First-principles data

## AcAl11SiO17N2 (space group Cmc21, orthorhombic)
r2SCAN meta-GGA results
hydrogenic donor binding energy: 56.76 meV
donor Bohr radius: 11.3 angstrom
effective static dielectric constant seen by a point charge: 11.2

## LiSn2N3 (space group Cmc21)
r2SCAN meta-GGA results
hydrogenic donor binding energy: 25.06 meV
donor Bohr radius: 26.4 angstrom
effective static dielectric constant seen by a point charge: 10.9

## Li2ZnHfO4 (space group P2/c, monoclinic)
r2SCAN meta-GGA results
hydrogenic donor binding energy: 14.61 meV
donor Bohr radius: 19.7 angstrom
effective static dielectric constant seen by a point charge: 24.7

## NH4Ge3O4(BO4) (space group P-1)
r2SCAN meta-GGA results
hydrogenic donor binding energy: 225.02 meV
donor Bohr radius: 5.2 angstrom
effective static dielectric constant seen by a point charge: 6.5

## perovskite CsCaH3 (space group Pm-3m, cubic)
r2SCAN meta-GGA results
hydrogenic donor binding energy: 124.43 meV
donor Bohr radius: 7.0 angstrom
effective static dielectric constant seen by a point charge: 8.3

## BiGaO3 (space group R-3, rhombohedral)
r2SCAN+rVV10 results
hydrogenic donor binding energy: 211.77 meV
donor Bohr radius: 3.6 angstrom
effective static dielectric constant seen by a point charge: 9.7

## Sr3SiO5 (space group I4/mcm, tetragonal)
r2SCAN meta-GGA results
hydrogenic donor binding energy: 27.85 meV
donor Bohr radius: 13.8 angstrom
effective static dielectric constant seen by a point charge: 18.7

## ZnSc2O4 (space group Fd-3m, cubic)
r2SCAN meta-GGA results
hydrogenic donor binding energy: 36.06 meV
donor Bohr radius: 12.7 angstrom
effective static dielectric constant seen by a point charge: 15.5

## BaZnOS (space group Cmcm, orthorhombic)
r2SCAN meta-GGA results
hydrogenic donor binding energy: 41.20 meV
donor Bohr radius: 11.5 angstrom
effective static dielectric constant seen by a point charge: 15.1

## Zn3(BO3)2 (space group Pnnm)
r2SCAN meta-GGA results
hydrogenic donor binding energy: 56.95 meV
donor Bohr radius: 11.0 angstrom
effective static dielectric constant seen by a point charge: 11.5

## CdSc2O4 (space group Fd-3m, cubic)
DFT-LDA results
hydrogenic donor binding energy: 25.55 meV
donor Bohr radius: 17.8 angstrom
effective static dielectric constant seen by a point charge: 15.7

## BaBiO2Cl (space group Cmcm, orthorhombic)
r2SCAN+rVV10 results
hydrogenic donor binding energy: 162.09 meV
donor Bohr radius: 4.3 angstrom
effective static dielectric constant seen by a point charge: 11.3

## Mg3TeO6 (space group R-3, rhombohedral)
r2SCAN meta-GGA results
hydrogenic donor binding energy: 111.64 meV
donor Bohr radius: 7.5 angstrom
effective static dielectric constant seen by a point charge: 8.7

## CdGeO3 ilmenite (space group R-3, rhombohedral)
r2SCAN meta-GGA results
hydrogenic donor binding energy: 23.89 meV
donor Bohr radius: 24.1 angstrom
effective static dielectric constant seen by a point charge: 12.5

## Mg3Zn4Ge4TeO18 (space group P3)
r2SCAN meta-GGA results
hydrogenic donor binding energy: 34.35 meV
donor Bohr radius: 16.8 angstrom
effective static dielectric constant seen by a point charge: 12.3

## Zn3(BO3)(PO4) (space group Cm)
r2SCAN meta-GGA results
hydrogenic donor binding energy: 99.18 meV
donor Bohr radius: 7.9 angstrom
effective static dielectric constant seen by a point charge: 9.6

## Mg2Zn5Ge4TeO18 (space group P3, trigonal)
DFT (PBEsol) results
hydrogenic donor binding energy: 22.77 meV
donor Bohr radius: 22.4 angstrom
effective static dielectric constant seen by a point charge: 14.1

## Li2LaIrH8 (space group P-3, trigonal)
r2SCAN meta-GGA results
hydrogenic donor binding energy: 40.38 meV
donor Bohr radius: 9.9 angstrom
effective static dielectric constant seen by a point charge: 18.1

## ZrSn2O6 (space group P42/mnm, tetragonal)
r2SCAN meta-GGA results
hydrogenic donor binding energy: 25.24 meV
donor Bohr radius: 18.0 angstrom
effective static dielectric constant seen by a point charge: 15.7

## SnGeO4 (space group P2/c)
r2SCAN meta-GGA results
hydrogenic donor binding energy: 21.95 meV
donor Bohr radius: 25.5 angstrom
effective static dielectric constant seen by a point charge: 12.8

## Ca2RuH6 (space group Fm-3m, cubic)
r2SCAN meta-GGA results
hydrogenic donor binding energy: 114.50 meV
donor Bohr radius: 6.1 angstrom
effective static dielectric constant seen by a point charge: 10.9

## stillwellite-type LaGeBO5 (space group P31, trigonal)
r2SCAN meta-GGA results
hydrogenic donor binding energy: 103.74 meV
donor Bohr radius: 6.3 angstrom
effective static dielectric constant seen by a point charge: 11.5

## delta-AlO(OH) (space group Pmn21, orthorhombic)
r2SCAN meta-GGA results
hydrogenic donor binding energy: 84.87 meV
donor Bohr radius: 9.2 angstrom
effective static dielectric constant seen by a point charge: 9.2

## Li3Zn2SbO6 (space group C2/m, monoclinic)
r2SCAN meta-GGA results
hydrogenic donor binding energy: 24.70 meV
donor Bohr radius: 15.5 angstrom
effective static dielectric constant seen by a point charge: 18.6

## NaSi2N3 (space group Cmc21)
r2SCAN meta-GGA results
hydrogenic donor binding energy: 101.68 meV
donor Bohr radius: 8.8 angstrom
effective static dielectric constant seen by a point charge: 8.0

## BaZn2O3 (space group Immm, orthorhombic)
r2SCAN meta-GGA results
hydrogenic donor binding energy: 11.32 meV
donor Bohr radius: 28.0 angstrom
effective static dielectric constant seen by a point charge: 22.7

## LiMg6Zn2ScO10 (space group C2/m)
r2SCAN meta-GGA results
hydrogenic donor binding energy: 40.88 meV
donor Bohr radius: 12.6 angstrom
effective static dielectric constant seen by a point charge: 13.8

## BiIn11Ge12O42 (space group P-3m1, trigonal)
r2SCAN meta-GGA results
hydrogenic donor binding energy: 9.56 meV
donor Bohr radius: 33.6 angstrom
effective static dielectric constant seen by a point charge: 22.4

## NaGe2N3 (space group Cmc21, orthorhombic)
r2SCAN meta-GGA results
hydrogenic donor binding energy: 52.57 meV
donor Bohr radius: 15.0 angstrom
effective static dielectric constant seen by a point charge: 9.1

## BaSrSnO4 (space group I4mm, tetragonal)
r2SCAN+rVV10 results
hydrogenic donor binding energy: 20.83 meV
donor Bohr radius: 18.0 angstrom
effective static dielectric constant seen by a point charge: 19.0

## Ga3AlO6 (space group Pna21, orthorhombic)
r2SCAN meta-GGA results
hydrogenic donor binding energy: 26.80 meV
donor Bohr radius: 19.0 angstrom
effective static dielectric constant seen by a point charge: 14.0

## Mg4CdO5 (space group C2/m, monoclinic)
r2SCAN meta-GGA results
hydrogenic donor binding energy: 38.62 meV
donor Bohr radius: 14.4 angstrom
effective static dielectric constant seen by a point charge: 12.8